Computed values

r²SCAN with HSE06 band edges run on ordered Hf₀.₅Zr₀.₅O₂ (P1̄, no. 2), potassium substituting for zirconium, ordered alloy, under the most favorable growth conditions for the defect, Δμ_K = -2.19 eV and Δμ_Zr = -9.04 eV relative to the elemental phases (remark: not checked against measurements) finished: formation energy (charge -1, Fermi level at VBM) = 7.31 eV, formation energy (charge -3, Fermi level at VBM) = 10.38 eV, midgap formation energy = 2.32 eV
r²SCAN run on amorphous phase of In-Ga-Zn-O with 1:4:1 cation stoichiometry, O atom (bonded to 1 In, 1 Ga and 1 Zn; 3.58 Å from the defect) (the lower in coupling of 2 such) at an O vacancy (charge +2; the missing O was bonded to 2 Ga and 1 Zn; nearest metals Zn at 2.0 Å, Ga at 2.3 Å, Ga at 2.6 Å, In at 3.0 Å and Ga at 3.7 Å) (remark: such values missed their lab check; a learned potential made the glass; includes a lasting rearrangement of the glass) finished: electric quadrupole coupling constant C_Q of the O-17 nucleus = 4.76 MHz, asymmetry parameter of the nuclear quadrupole interaction = 0.41
GGA-PBEsol run on NH₂/NH-terminated amorphous Si₃N₄ (4.3 NH₂/nm², 4.3 NH/nm²), band of the Si-N stretch of NH2 bonded to Si (the lower in wavenumber of 2 such; 2 modes per cell) at the reacting site after the step N-H* + SiMe3(NMe2) → N-SiMe3* + HNMe2, in-plane cell area of 1.2 nm² (remark: not checked against measurements; one small patch, and a learned potential made the glass; the product may have lower forms) finished: infrared band strength per cell for out-of-plane polarisation = 3.7 km/mol
r²SCAN+rVV10 run on bulk crystalline NiO (Fm-3m), etch reaction NiO(s) + 2 HCl(g) + 2 pyridine(g) → NiCl2(py)2(g) + H2O(g) (py = pyridine) (remark: a structure isn't fully relaxed; another spin state is close in energy) finished: overall reaction energy per removed atom = -1.62 eV
r²SCAN ΔSCF on r²SCAN+rVV10 geometries run on clean Pd(111), N atom (in NH2; bonded to 2 H, and to 2 Pd of the surface; one of 2 alike) of the adsorbed product of the step N2H4 → NH2* + NH2* (N2H4 dissociates at its N-N bond), areal coverage of 0.95 per square nanometer (remark: not checked against measurements; the product may have lower forms) finished: work-function-corrected N 1s BE shift (adsorbate-free surface Φ added) relative to N bonded to 2 H and N in gas-phase N₂H₄ = -2.91 eV, initial-state contribution to the N 1s core-level shift relative to N bonded to 2 H and N in gas-phase N₂H₄ (work function of the adsorbate-free surface added) = 1.76 eV, final-state contribution ΔE_final to the N 1s BE shift from N bonded to 2 H and N in gaseous N₂H₄ (vacuum-referenced by adding the adsorbate-free surface's work function) = -4.67 eV
PBEsol on HSE06 geometries run on 4H-SiC, beryllium substituting for silicon complexed with beryllium substituting for silicon, 4H polytype, charge -1, spin 1/2, on the hexagonal site of Si and the hexagonal site of Si, about C1 symmetry, nucleus: Si with 4 C at 1.86 to 1.90 Å, 1.86 Å from the atom with the most spin (remark: the isotropic part lacks core polarization) finished: ²⁹Si a_iso = 13.6 MHz, axial component b of the ²⁹Si hyperfine tensor (A∥ = a + 2b) = 0.34 MHz
rev-vdW-DF2 run on isolated Bi adatom on the clean (001) surface of tetragonal β-Mo₂N-type W₂N (remark: the surface is metastable, as it has a lower form) finished: nearest-neighbor N distance at the saddle point of the minimum-barrier hop = 2.74 Å, height above the topmost atom of the clean surface at the saddle point of the lowest-barrier hop = 2.17 Å, net Bader charge at the saddle point of the lowest-energy hopping path = -0.08 e, abs(ms) of the adatom from Hirshfeld partitioning, saddle point of the lowest-barrier hop = 0.00 μB
HSE run on monoclinic HfO2 (P21/c), S on O's site next to Sr on Hf's site, in its lowest form at each charge (remark: not checked against measurements) finished: formation enthalpy change ΔHf of the defect (q = -2, EF = E_VBM) at -1.5% hydrostatic volumetric strain = 328 meV, formation enthalpy change ΔHf of the defect (q = -2, EF = E_VBM) at +1.5% hydrostatic volumetric strain = -324 meV, formation enthalpy change of the defect in charge state -2 with -2% equibiaxial strain in the (001) plane, Fermi energy at the valence-band edge = 1265 meV, formation enthalpy change of the defect in charge state -2 with +2% equibiaxial strain in the (001) plane, Fermi energy at the valence-band edge = -1100 meV, ΔE^f (q = -2, EF = Ev, σ ∥ [100], ε = -1%) = 151 meV, ΔE^f (q = -2, EF = Ev, σ ∥ [100], ε = +1%) = -164 meV